Computed values

At the LDA level, Hf3VS8 in P-3m1 (-2% biaxial strain in the (0001) plane) shows a largest spin moment on one atom of 1.042 μB.